DFT results

| formula | theory | remark | ΔE_sub of O relative to the most stable O state there [eV] | interstitial O energy relative to the most stable O site there [eV] |
|---|---|---|---|---|
| O diffusion along the Σ11 (332)[1-10] symmetric tilt grain boundary in fcc Cu | RPBE | the same calculation in r2SCAN missed its lab check | 0.27 | 0.00 |